compound	symmetry	functional	mean distance from the Mg site to its 12 nearest neighbours [Å]
Mg2ZrTiO6	C2/m	HSE06	2.686